Calculated properties

According to PBEsol, LiI (lithium iodide) (space group Fm-3m) has an E_f of -1.38 eV per atom. When it is measured, the formation enthalpy is -271.1 kJ/mol (NaCl type, 298 K). At the revPBE level, Hf2NbCN2 (space group Pmm2) (remark: doubtful: it includes the strain energy of another functional's geometry) shows an E_f of -1.32 eV per atom. At the PBE level, a nanosheet of hafnium zirconium selenide HfZrSe6 (space group Pm) (1 layer) (remark: doubtful: it includes the strain energy of another functional's geometry) shows an E_f of -1.05 eV per atom. According to LDA, Sb3GaSe4Te2 (space group Cm) (remark: doubtful: it includes the strain energy of another functional's geometry) has an E_f of -0.22 eV per atom. At the PBEsol level, Ga2Al2AsSb3 (space group Pm) shows an E_f of -0.16 eV per atom. At the rSCAN level, a sheet of Sc3Sb2AsSe3Te6 (remark: doubtful: it includes the strain energy of another functional's geometry) shows an E_f of -0.82 eV per atom. According to WC, gamma-germanium nitride (space group Fd-3m) (remark: doubtful: it includes the strain energy of another functional's geometry) has an E_f of -0.12 eV per atom. Measurements on Ge3N4 (phase not stated) find a formation enthalpy of -65.3 kJ/mol, or -0.0967 eV/atom (298 K). According to PBE, galena (PbS) (space group Fm-3m) (remark: doubtful: it includes the strain energy of another functional's geometry) has an E_f of -0.55 eV per atom. When PbS (Fm-3m) is measured, the formation enthalpy is -100.4 kJ/mol (298 K).